First-principles data

Q: What does PET-MAD-S 1.6 (machine-learned potential) give for AuPd2Ta (R-3m, #166)?
A: The K0 is 143 GPa.